Cs2PtCl2Br2 (Pmm2) | r2SCAN0 | cell volume per atom: 39.7 Å³ per atom
HfTiNbSn, slab cut parallel to the (110) plane, approximately 12 Å thick, with Pb on the outermost Sn sites | HSE06 | electronic density of states near the Fermi level (within about 0.2 eV): 0.656 states/eV per atom
(010) Ca2SnSe4 surface (Pbam, orthorhombic), film thickness 11.7 Å | PBEsol+D3 (remark: doubtful: it includes the strain energy of another functional's geometry) | surface energy σ: 0.84 J/m2
La3Y3P2S4 (Cm) | r2SCAN | formation energy from the elements: -2.23 eV/atom
Hf2TiNbSi8 (C222, orthorhombic) | optPBE-vdW | electronic density of states near the Fermi level (within about 0.4 eV): 0.278 states/eV per atom
Rb2OsF2Cl4 (C2/m, monoclinic), F_i^×, 36 atoms/cell | HLE16 | net spin magnetization integrated over the cell: 8.987 μ_B | largest atomic spin magnetic moment: 1.787 μ_B
NbNi (P4/mmm, tetragonal) | BEEF-vdW | formation energy from the elements: -0.15 eV/atom; vs experiment: NbNi (phase not stated): formation enthalpy -45.2 kJ/mol
(001) Sr3ZnIn surface (Cmcm, orthorhombic), film thickness 5.6 Å | HSE06 (remark: doubtful: it includes the strain energy of another functional's geometry) | surface energy σ: 0.48 J/m2
Co3Si, (100) film, about 8 Å thick | HSE12s (remark: doubtful) | work function: 4.31 eV
PuRh2 (Fd-3m, cubic), V_Rh^×, 24-atom cell, Pu-rich growth conditions | PET-OMat-S (machine-learned potential) | defect formation energy: 0.68 eV
Sc2SbBi (P63/mmc, hexagonal), Ti_Sc, 1 out of 16 | r2SCAN | unit cell dimension a: 4.197 Å | c lattice constant: 13.76 Å | mean distance between the dopant and its 6 nearest neighbours: 2.906 Å | per-atom volume change ΔV/V0: -1.083 %
PdSnSe3 (C2/m, monoclinic), V_Sn^×, relative to the pure elements, supercell of 30 atoms | PET-OMat-S (machine-learned potential) (remark: doubtful: it includes the strain energy of another functional's geometry) | defect formation energy: 2.31 eV
Zr2RuZn (P4/mmm, tetragonal), Os_Ru, 1 out of 8 | PET-OMat-S (machine-learned potential) | substitution energy: 0.06 eV
(11-20) MgPt2Zn2Ga2 surface (R-3m, rhombohedral), film thickness 6.5 Å | r2SCAN+D3(BJ)-ATM (remark: doubtful: it includes the strain energy of another functional's geometry) | surface energy σ: 1.31 J/m2
CaRuBN (P4/nmm, tetragonal) | HSE12+SOC | electronic density of states near the Fermi level (within about 0.4 eV): 0.324 states/eV per atom
Sb2AsTe2 (C2/m, monoclinic) | HSE06+D3(BJ) | electronic density of states near the Fermi level (within about 0.4 eV): 0.138 states/eV per atom
RhNiCu6 (P4/mmm, tetragonal), Fe_Cu (next to 8 Cu and 4 Rh), 1 out of 24 | r2SCAN | unit cell dimension a: 3.582 Å | c lattice constant: 7.285 Å | mean distance between the dopant and its 12 nearest neighbours: 2.578 Å | per-atom volume change ΔV/V0: 0.320 %
(11-20) HfZrPd4In2 surface (P-6m2, hexagonal), film thickness 6.7 Å | PBEsol | surface energy σ: 1.61 J/m2
(001) Hf2Mo2C3 surface (C2/m, monoclinic), film thickness 10.4 Å | PET-MAD-S 1.6 (machine-learned potential) | surface energy σ: 2.24 J/m2
palmierite-type Ba3Nb2O8 (R-3m, rhombohedral), Ge_O (2-fold site), 1 out of 32 | HSE06 | substitution energy: 7.57 eV
RhTeBr (P3m1), sheet, 1 layer | LDA (remark: doubtful) | VBM depth below vacuum: 5.35 eV
MoCuAl2 (Cmmm, orthorhombic), V_Mo^×, relative to the pure elements, supercell of 32 atoms | MS-B86bl (remark: doubtful: it includes the strain energy of another functional's geometry) | defect formation energy: 1.32 eV
Lu2Te3 (Fddd, orthorhombic), V_Lu^× (site 2 of 2), 40 atoms/cell | r2SCAN+D3(BJ) (remark: doubtful) | net spin magnetization integrated over the cell: 0.201 μ_B | largest atomic spin magnetic moment: 0.048 μ_B
HfSe3 (P21/m, monoclinic), freestanding sheet, layer count 1 | mBEEF | electron affinity (EA): 4.92 eV
Ta6W5Mo (Immm), (010) surface, 20.4 Å film | HSE06 | theoretical band gap Eg: 0.00 eV
pseudolyonsite (Cu3V2O8) | PBEsol (remark: not the ground state) | formation energy from the elements: -1.51 eV/atom
LaCuAlSi2 (I-4m2), (100) surface, 8.1 Å film | HSE06 | theoretical band gap Eg: 0.00 eV
Hf4VS9Te (P3m1, trigonal) | PBEsol+DMFT | largest long-lived d-shell local moment in the paramagnetic state: 1.312 μ_B | maximum instantaneous local moment of a d shell: 2.159 μ_B
Ge5Si9C2 (Cm, monoclinic), Pb_Si (site 6 of 9), 1 out of 27 | B3LYP (remark: doubtful) | theoretical widest gap in the density of states around EF: 0.238 eV | theoretical E_LUMO − E_HOMO: 0.238 eV
Ir4Sb3AsTe4 (P1) | LAK (remark: doubtful: it includes the strain energy of another functional's geometry) | alloy formation enthalpy from the Pca21 parent compounds IrAsTe and IrSbTe: 18.19 meV atom⁻¹
SnZnSSe (R3m, rhombohedral), freestanding sheet, 3-layer-thick film | rev-vdW-DF2 (remark: doubtful) | VBM depth below vacuum: 5.18 eV
Co2Si (Pnma, orthorhombic), Ge_Co (site 1 of 2), 1 out of 16 | HSE06 | electronic density of states near the Fermi level (within about 0.4 eV): 0.189 states/eV per atom | spin polarization near EF: 19.77 % | net spin magnetization integrated over the cell: 15.16 μ_B | largest atomic spin magnetic moment: 1.901 μ_B